(101)-oriented monoclinic Ag2Al2Te3S surface [No. 5] | r2SCAN+rVV10 | surface energy per unit area 0.47 J/m²
monoclinic Fe3CoGa [No. 8] | the RPA on formation and cohesion (on r2SCAN's orbitals) | atomisation energy per atom within the random phase approximation (RPA) 4.03 eV atom⁻¹
rhombohedral ordered Ba0.2Sr0.8O [No. 166] | r2SCAN+U | total magnetic moment per atom 0.00 μB/atom
tetragonal ordered Mg0.5Cd0.5Se [No. 115] | r2SCAN+rVV10 | crystal density 4.51 g/cm3 | E_hull (compound itself excluded from the hull) 12 meV atom⁻¹ | crystal binding energy relative to isolated atoms 3.22 eV atom⁻¹